crystal & space group & case & theory & result \\
\hline
AcBi$_{2}$Li$_{2}$Rb (11-20) & P-3m1 & 4.9 Å film & GGA-PBEsol & electron affinity (EA) 2.56 eV \\
Sc3PdGe3 & C2/m & (001) surface, 12.3 Å film & HISS & computed band gap 0.00 eV \\
ZnGeWO6 & P-31c & - & SevenNet-0 (machine-learned potential) & G$_H$ 75.24 GPa; polycrystalline Young's modulus (Hill) 198.9 GPa; elastic modulus C$_{11}$ 285.6 GPa; elastic modulus C$_{12}$ 163.9 GPa; elastic modulus C$_{13}$ 130.5 GPa; elastic modulus C$_{33}$ 261.1 GPa \\
GdCu$_4$In & F$\bar{4}$3m, No. 216 & neutral missing gadolinium atom (VGd), calculated in a cell of 24 atoms & r2SCAN meta-GGA & computed E$_{LUMO}$ − E$_{HOMO}$ 0.000 eV \\